| compound | symmetry | system | functional | remark | result |
|---|---|---|---|---|---|
| americium dibromide (AmBr2) | No. 14 | - | PBEsol | doubtful | hole mass (harmonic mean over directions) 2.759 m_e |
| ordered In2.5Ga0.5NAs2 | No. 8 | - | GAM | - | theoretical band gap 0.00 eV |
| ordered TaReS1.5Te2.5 | No. 156 | - | HSE06 | - | density of states within about 0.4 eV of the Fermi level 0.340 states/eV per atom; spin polarisation near the Fermi level 21.12 % |
| Al3RhZn2 | No. 166 | at 10 GPa | PBEsol | - | bulk modulus 151 GPa |
| Ni3PtBa2 | No. 166 | +2% uniaxial strain along [0001] | HSE06 | - | theoretical band gap 0.00 eV |
| ordered Mg0.5Zn0.5TiPt2 | No. 166 | - | r²SCAN+SOC | - | density of states within about 0.2 eV of the Fermi level 0.643 states/eV per atom |
| 2H-cesium nickel trifluoride | - | spins ferromagnetic | SCAN0 | - | theoretical band gap 8.23 eV |
| C8H9NOS | No. 2 | at 1.5 GPa | r²SCAN+rVV10 | - | hole mass (harmonic mean over directions) 2.397 m_e |
| Ge7C | P-43m | +1.6% biaxial strain in the (111) plane, other dimensions held | r²SCAN | - | density of states within about 0.2 eV of the Fermi level 0.074 states/eV per atom; energy relative to the unstrained cell 6.110 meV/atom; mean in-plane stress, positive in tension 3.193 GPa |
| C3H9ClSn | No. 11 | - | r²SCAN+D3(BJ)-ATM | - | volume 11.7 Å³ per atom |
| Cu3Ni4 | No. 139 | - | PBEsol | - | volume 10.8 Å³ per atom |
| Li14Mn2O9 | P-3 | +3% biaxial strain in the (0001) plane, other dimensions held | SCAN+rVV10 | - | largest spin moment on one atom 4.319 μB |
| PtMoSe2Te2 | No. 8 | - | rev-vdW-DF2 | - | volume 22.9 Å³ per atom |
| VSiC2 | No. 160 | - | PBEsol | without LO-TO splitting | highest zone-center phonon frequency 770 cm⁻¹ |
| In2CaSe4 | No. 111 | - | PBEsol | doubtful | static dielectric constant 9.2 |
| InRh2Np2 | No. 127 | - | optPBE-vdW | - | theoretical band gap 0.00 eV |